DFT-PBEsol predicts that a Pt atom occupying a Ni lattice site (Pt_Ni) (next to 6 Cu and 6 Ni) in Al2 Cu3 Ni1 (space group P3m1) (25% Pt) has a lattice constant a of 2.678 Å, a lattice constant c of 24.41 Å, a mean distance from the doped site to its 12 nearest neighbours of 2.668 Å and a change in volume per atom of 1.939 %.